Computed values

- LaAg4Al2 (I4/mmm): DFT (PBEsol) formation energy -0.29 eV per atom